Simulation summary

crystal & method & remark & refractive index at a wavelength of 1550 nm \\
\hline
glassy Ge0.2P0.14Te0.59S0.07 & r2SCAN with HSE06's shift & a learned potential made the glass & 4.227 \\
glassy Sb0.43Se0.51S0.06 & r2SCAN with HSE06's shift & a learned potential made the glass & 3.466 \\
glassy As0.22Sb0.4Te0.38 & r2SCAN with HSE06's shift & a learned potential made the glass & 5.224 \\
glassy Ge0.2As0.31Se0.29S0.2 & r2SCAN with HSE06's shift & a learned potential made the glass & 2.774 \\
amorphous Ge25Sb20S55 & r2SCAN with HSE06's shift & a learned potential made the glass & 2.776 \\
glassy Ga–Ge–Se (30 at.% Ga, 10 at.% Ge and 60 at.% Se) & r2SCAN with HSE06's shift & a learned potential made the glass & 2.603 \\
glassy Ge0.39Si0.17Se0.44 & r2SCAN with HSE06's shift & a learned potential made the glass & 3.322 \\
glassy Ge0.24As0.3Te0.26Se0.2 & r2SCAN with HSE06's shift & a learned potential made the glass & 3.655 \\
glassy Ge0.37As0.2Se0.19S0.24 & r2SCAN with HSE06's shift & a learned potential made the glass & 3.085 \\
amorphous As50P7Sb5Se38 & r2SCAN with HSE06's shift & a learned potential made the glass & 3.360 \\
glassy Si–Se–S (50 at.% Si, 20 at.% Se and 30 at.% S) & r2SCAN with HSE06's shift & a learned potential made the glass & 2.403 \\
glassy Ge0.31As0.35Se0.34 & r2SCAN with HSE06's shift & a learned potential made the glass & 3.704 \\
glassy Ga0.24Ge0.34Se0.42 & r2SCAN with HSE06's shift & a learned potential made the glass & 3.668 \\
glassy Ge0.27Se0.73 & r2SCAN with HSE06's shift & a learned potential made the glass & 2.395 \\
glassy Ge0.1Sb0.28Te0.37S0.25 & r2SCAN with HSE06's shift & a learned potential made the glass & 3.902 \\
amorphous Ge37As21Se42 & r2SCAN with HSE06's shift & a learned potential made the glass & 3.409 \\
glassy Ge0.27Te0.4Se0.33 & r2SCAN with HSE06's shift & a learned potential made the glass & 3.417 \\
glassy Si0.25As0.28Se0.28S0.19 & r2SCAN with HSE06's shift & a learned potential made the glass & 2.408 \\
glassy Sn0.05Se0.95 & r2SCAN with HSE06's shift & a learned potential made the glass & 2.759 \\
glassy Ge0.33Te0.3Se0.37 & r2SCAN with HSE06's shift & a learned potential made the glass & 3.194 \\
glassy As0.05Te0.78S0.17 & r2SCAN with HSE06's shift & a learned potential made the glass & 4.662 \\
glassy Sn0.06Ge0.5Te0.44 & r2SCAN with HSE06's shift & a learned potential made the glass & 4.876 \\
glassy As0.42S0.58 & r2SCAN with HSE06's shift & a learned potential made the glass & 2.474 \\
glassy Sn0.15Ge0.22Sb0.27Te0.36 & r2SCAN with HSE06's shift & a learned potential made the glass & 5.419 \\
glassy Ga0.12Sb0.5Te0.38 & r2SCAN with HSE06's shift & a learned potential made the glass & 5.313 \\
glassy In0.14Sb0.05Te0.81 & r2SCAN with HSE06's shift & a learned potential made the glass & 4.774 \\
amorphous Ge23Sb15Te53S9 & r2SCAN with HSE06's shift & a learned potential made the glass & 4.397 \\
glassy Ga0.14Ge0.22Te0.64 & r2SCAN with HSE06's shift & a learned potential made the glass & 3.913 \\
glassy Ge0.37As0.12Se0.51 & r2SCAN with HSE06's shift & a learned potential made the glass & 3.036 \\
glassy Si0.27Te0.73 & r2SCAN with HSE06's shift & a learned potential made the glass & 3.111 \\
glassy Ge0.07Sb0.12Se0.81 & r2SCAN with HSE06's shift & a learned potential made the glass & 2.748 \\
glassy In0.07Ge0.45Te0.18Se0.3 & r2SCAN with HSE06's shift & a learned potential made the glass & 4.271 \\